DFT results

Ti2ZnSn [No. 123], Pb incorporated on the Sn sublattice (Pb_Sn), 1 of 8 replaced
functional: SevenNet-0 (machine-learned potential)
substitution energy: 1.05 eV